Computed values

SrAl2H2, (11-20)-oriented slab, approximately 14 Å thick, with O on the outermost H sites | r²SCAN | density of states within about 0.2 eV of the Fermi level 0.084 states/eV per atom
Tl2TiO3 (Pnma), (100) surface, 6.3 Å film | r²SCAN | ionization energy 5.36 eV
Ta4NbV3W4Mo4 (Amm2, orthorhombic) | PET-MAD-S 1.6 (machine-learned potential) | energy of formation -0.09 eV/atom
AuAg6Zn2 (C2/m, monoclinic), (001) slab, 9.5-Å-thick slab | r²SCAN | density of states within about 0.2 eV of the Fermi level 0.263 states/eV per atom